At the r2SCAN shifted to the HSE06 gap + SOC level, BaMgGe (P63/mmc) shows a refractive index for 589 nm light polarised normal to the c axis of 3.37 and a n (E ∥ c, λ = 589 nm) of 3.03.
At the DFT-r2SCAN level, Mg8CoSn2 (#12) shows a total DOS at the Fermi energy calculated with SOC of 0.39 per eV per atom.